First-principles data

compound	method	remark	Si-F separation at the saddle point for the dissociating bond [Å]	absolute value of the transition-state imaginary frequency, frozen slab [1/cm]	net charge on the adsorbate at the saddle point (Bader partitioning) [e]	change in forward activation energy on including zero-point energy [eV]
decomposition of chemisorbed or physisorbed SiF<sub>2</sub>CH<sub>3</sub> to surface-bound SiFCH<sub>3</sub> and F on Si/Ti-terminated Ti<sub>5</sub>Si<sub>3</sub>(0001)	rev-vdW-DF2	the program warned about an electronic state	2.22	166	-0.84	-0.03